First-principles data

| crystal | functional | remark | surface-diffusion hop rate per path, lowest-barrier direction, 25 °C [s⁻¹] |
|---|---|---|---|
| lone Ag atom adsorbed on Ru(0001) with both in-plane lattice constants expanded by 3% | transition-state theory on r2SCAN+rVV10 | not checked against measurements | 5.6e+10 |